Computed values

cubic SrTiO<sub>3</sub> (Pm-3m, cubic), substitutional Ce on the Ti site
functional: r²SCAN with HSE06 band edges
remark: a further charge may be stable; not checked against measurements
only thermodynamically stable charge state: 0.00 e

amorphous Ga2O3, O atom (neighbours Ga at 1.82 Å (which has 4 O), Ga at 1.93 Å (5 O), Ga at 1.95 Å (5 O)), defect-free, quenched sample 8, 1 eV broadening, energy scale calibrated to ZnO's measured peak
functional: r²SCAN with half a core hole
remark: such values missed their lab check; a learned potential made the glass
E<sub>onset</sub> (O K-edge, σ = 0.25 Mb): 532.62 eV
centroid energy of the O K-edge absorption spectrum between 528 and 548 eV: 539.51 eV
O K-edge XANES peak energy (peak 1 of 4): 536.0 eV
hν at the 2nd of 4 O K-edge absorption maxima: 539.4 eV
energy of the 3rd of 4 peaks in the O K-edge XAS spectrum: 542.4 eV
energy of the 4th of 4 peaks in the oxygen K-edge X-ray absorption spectrum: 543.8 eV

F on O's site in amorphous Ga-Zn oxide (Ga:Zn = 1:2)
functional: DFT-r2SCAN
remark: a learned potential made the glass; not checked against measurements
standard deviation over sites of the Fermi level, counted upwards from the conduction band minimum, at which the ion takes two electrons and parts into a neutral O vacancy and a distant ion (charge +1): 0.23 eV

Si<sub>2</sub>CN<sub>4</sub> (Aea2, orthorhombic), substitutional Ir on the Si site
functional: DD-RSH-CAM
closest iridium–nitrogen distance, charge state +2: 1.81 angstrom
iridium displacement from the lattice site in the +2 charge state: 0.18 angstrom
closest iridium–nitrogen distance, charge state +1: 1.81 angstrom
iridium displacement from the lattice site in the +1 charge state: 0.24 angstrom
closest iridium–nitrogen distance, charge state 0: 1.90 angstrom
iridium displacement from the lattice site in the 0 charge state: 0.33 angstrom

splitting of the Si–Si linkage in SiH(OH)<sub>2</sub>-SiH<sub>3</sub> (a molecular model of silicon) by the combined action of HF and H<sub>3</sub>O⁺ in water, 3 further explicit waters, etchant at 1 mol/L, its parts already together, associative path
functional: ωB97M-V/SMD//B3LYP-D4
remark: this method missed its lab check; in ωB97M-V/SMD it lies below a neighboring minimum, so is no barrier from that side
G<sub>rel</sub> of the 3rd TS (3 H transfers, T = 25 °C, separated reactants as reference): 72.9 kJ mol⁻¹

one Se atom on free-standing graphene with a divacancy whose 4 rim atoms each carry one H
functional: transition-state theory on RPBE-D3(0) on r²SCAN+rVV10 geometries
remark: not checked against measurements; the atom probably desorbs more easily than it passes; rough, by a factor of ten or more; no tunnelling
log_10[k(25 °C)/s⁻¹] for crossing the sheet-penetration barrier from the site where it lands: -24.5
log_10[k(400 °C)/s⁻¹] for crossing the sheet-penetration barrier from the site where it lands: -4.1

HfZrO4 (P-1), Sr on Zr's site, an ordered alloy
functional: DFT-HSE06
remark: this charge state isn't settled
closest strontium–oxygen distance, charge state +2: 2.24 angstrom
strontium displacement from the lattice site in the +2 charge state: 0.12 angstrom

polar orthorhombic Pca2₁ HfO<sub>2</sub> with an O vacancy at the 180° domain wall on (010), with the tetragonal pattern kept and the polar layers in register, at +1% biaxial strain across the polar axis, charge 0, defect at (0.25, 0.75, 0.25) of the non-polar parent's cell, 3-fold O site, one defect per 53 Å² of wall, wall moving with oxygen staying in its cation tetrahedron
functional: HSE06 on r²SCAN+rVV10 geometries
remark: not checked against measurements
barrier to the wall stepping through the defect in the more favorable direction: 0.164 eV
migration barrier for the domain-wall step through the defect, harder direction: 0.165 eV
ΔE<sub>barrier</sub> for the DW to pass the defect, overall, easier direction: 0.392 eV
overall activation energy for the domain wall to cross the defect, harder direction: 0.393 eV
ΔE‡ for motion of the undefected domain wall, same area of wall: 0.318 eV

clean NiAl(110) surface, ordered monolayer of the phosphonic acid C6H2F5O3P (R-PO(OH)2 → RPO3H* + ½ H2, R = pentafluorophenyl)
functional: rev-vdW-DF2
remark: this kind of calculation missed its lab check
coverage Γ of lowest E per molecule (tested at 2.89, 3.46 and 4.33): 2.89 molecules/nm²

HfSiO4 (I41/amd), N on O's site next to N on O's site, in its lowest form at each charge
functional: DFT-HSE06
remark: the pair may not be bound; its two charges lie on unlike sites or axes; not checked against measurements
ε(0/-2) − E<sub>VBM</sub> at ΔV/V = -1.5% (hydrostatic): 3.511 eV
ε(0/-2) − E<sub>VBM</sub> at ΔV/V = +1.5% (hydrostatic): 3.391 eV
CTL (0/-2) referenced to the valence band edge, -2% in-plane biaxial strain on (001): 3.592 eV
CTL (0/-2) referenced to the valence band edge, +2% in-plane biaxial strain on (001): 3.321 eV
defect level E(0/-2) − E<sub>v</sub> in the most stable orientation, uniaxially stressed along [100] to -1% strain: 3.495 eV
defect level E(0/-2) − E<sub>v</sub> in the most stable orientation, uniaxially stressed along [100] to +1% strain: 3.430 eV

ZnInGaO<sub>4</sub> (R3m, rhombohedral), substitutional K on the In site, ordered model, charge -2, no free-carrier scattering, 1e20 defects/cm³, averaged over directions
functional: r²SCAN + T-matrix and Boltzmann transport
remark: this method missed its lab check on dopants that give free carriers; the defect's scattering is probably a little low; the real, disordered material conducts heat much less well
lattice thermal conductivity κ<sub>L</sub> at 200 K: 33.7 W/(m·K)
lattice thermal conductivity κ<sub>L</sub> at 400 K: 15.1 W/(m·K)
lattice thermal conductivity κ<sub>L</sub> at 600 K: 9.73 W/(m·K)

gaseous ZnH(OtBu), name: (tert-butoxo)hydridozinc
functional: binary-encounter-Bethe (BEB) theory on G0W0 levels//ωB97X-D3(BJ)
remark: not checked against measurements
total cross section for ionization by electron impact at 70 eV: 16.4 Å²
total cross section for ionization by electron impact at 100 eV: 16.3 Å²
total cross section for ionization by electron impact at 200 eV: 13.6 Å²
total cross section for ionization by electron impact at 500 eV: 8.46 Å²
total cross section for ionization by electron impact at 1000 eV: 5.30 Å²

reaction Si2H6* → 2 SiH3* on Si-terminated IrSi(011) (axes b < a < c) precovered with 5.1 F per nm², 1.57 nm² cell
functional: harmonic transition-state theory on RPBE//rev-vdW-DF2
remark: any barrier to entering the layer is left out; only an estimate, as no saddle converged; further bonds break past the saddle
log10(reaction probability per collision from the gas) at 300 °C, site blocking by the layer ignored: -10.8

a free-standing (111) film of 6 cation layers cut from polar orthorhombic (Pca21) Hf0.5Zr0.5O2, polar axis c, Hf and Zr in alternate planes, with 1 × (OH⁻ added on the positive face and H⁺ added on the negative face), doped with 2 Y for Hf and 1 O vacancy per 45 Å² cell, dopants in the outermost cation layer at the polarization's negative face
functional: PBEsol on r²SCAN+rVV10 geometries
remark: not checked against measurements; includes a lasting rearrangement of the host
solution energy relative to bixbyite Y<sub>2</sub>O<sub>3</sub> and monoclinic HfO<sub>2</sub>: -0.447 eV per Y

*CH<sub>3</sub>CH<sub>2</sub>OH → *CH<sub>3</sub>CH<sub>2</sub>O + *H on (CH<sub>3</sub>)<sub>3</sub>CN*-precovered Mo(110), 2.9 (CH<sub>3</sub>)<sub>3</sub>CN* nm⁻², 1.75 nm² cell
functional: optB88-vdW//rev-vdW-DF2
remark: not checked against measurements
ΔE of reaction with adsorbates at infinite separation: -1.52 eV

Si, substitutional In next to substitutional Se, net spin 0 μB at charge +1 and 1 μB at charge 0
functional: HISS
generalized coordinate change ΔQ, charge states +1/0: 1.21 amu^½ Å
max. atomic displacement, +1/0: 0.08 angstrom